[DFT (r2SCAN)] Ca4PdIn [C2/c], (001) surface, film thickness 8.4 Å: E_vac − E_F = 2.87 eV